{"formula": "rhombohedral K2Na2HgAs2", "sg": "R-3m", "xc": "PBEsol+SOC", "remark": "without LO-TO splitting", "highest-frequency Γ mode without LO–TO splitting [cm⁻¹]": 240}